Calculated properties

1. CH3OH* → CH2OH* + H* step on the (001) face of Al/Cu-terminated η2-CuAl, indexed with b < c < a: rev-vdW-DF2 (remark: this method missed its lab check) reaction barrier measured from the adsorbed reactant 1.49 eV, transition-state energy relative to the gas-phase reactant 0.51 eV
2. IrCl3 adsorbed on Ir(111) precovered with 7.8 CH3 per nm², 1.03 nm² cell: rev-vdW-DF2 adsorbate net charge from Bader charge analysis -0.63 e, change in surface work function after adsorption 0.56 eV, highest harmonic wavenumber of the adsorbate 349 cm⁻¹
3. reaction MoO2(acac)2(g) + 4 HCOOH(g) → Mo(s) + 11 HCHO(g) + 3 CO(g), acac: acetylacetonate: optB88-vdW//rev-vdW-DF2 (remark: this method missed its lab check, putting depositions too far uphill) electronic contribution to the reaction energy 15.53 eV, ΔrG at 200 °C, pi = 1 bar for every gas 7.52 eV, ΔrG at 300 °C, pi = 1 bar for every gas 6.09 eV, ΔrG at 400 °C, pi = 1 bar for every gas 4.67 eV
4. gaseous TaCl4(hfac), name: tetrachloro(hexafluoroacetylacetonato)tantalum: ωB97X-D3(BJ) ∠(Cl–Ta–O)_max 170 deg, angle subtended at Ta by two O atoms 79 deg
5. C_O + H near the interface of amorphous HfO2 on amorphous InGaZn4O7, z = 0.2 Å into amorphous HfO2, with z = 0 at interface 1: HISS (remark: one site in one model; shallow levels aren't counted; the passivant doesn't stay bonded at the defect; includes a wider rearrangement of the stack) preferred charge state for a Fermi level at the valence band top of amorphous InGaZn4O7 7 e, defect charge state with the Fermi level at the conduction band edge of amorphous InGaZn4O7 5 e
6. cubic In2O3, nitrogen-nitrogen pair (N_O–N_O), charge +2, spin 1, about C2 symmetry, nucleus: In with 5 O at 2.11 to 2.20 Å and 1 N at 2.47 Å, 2.47 Å from the atom with the most spin, mean of 2 alike: DFT-HSE06 quadrupolar coupling constant CQ of ¹¹⁵In 244 MHz, asymmetry of the EFG tensor 0.28, site spin magnetisation (Voronoi-cell integration) 0.028 electrons, spin-up minus spin-down s occupation in the atom's PAW sphere 0.005 electrons, Np↑ − Np↓ in the atom's PAW sphere 0.013 electrons, d contribution to the site's PAW-sphere spin magnetisation 0.008 electrons
7. amorphous In-Ga-Zn-O (In:Ga:Zn = 1:3:2), Ga atom (with a share of the trapped electrons; neighbours O at 1.86, 1.90, 1.91 and 2.10 Å; nearest metal In at 2.74 Å; 1.76 Å from the defect) at an O vacancy (charge 0; the missing O was bonded to 1 In and 2 Ga; nearest metals Ga at 1.8 Å, In at 1.8 Å, Ga at 2.8 Å, Ga at 3.3 Å and Zn at 3.3 Å): DFT-r2SCAN (remark: not checked against measurements; a learned potential made the glass; with the core hole its sign may differ) initial-state contribution to the Ga 1s binding energy shift from the average over Ga atoms in the defect-free film -0.10 eV, Ga 1s binding energy shift in the initial-state approximation, relative to the same atom without the defect -0.12 eV
8. Si3Ge (P-4m2) doped with gallium to 1.9×10²⁰ cm⁻³ (1.56% of the germanium sites), ordered alloy supercell, periodic charge-neutral doping, pristine r2SCAN lattice constants, SOC not included: DFT-r2SCAN (remark: not checked against measurements) impurity scattering potential for holes (rms matrix element times cell volume) at q = 0.40 Å⁻¹ and 0.08 eV from the valence band edge 200 eV Å³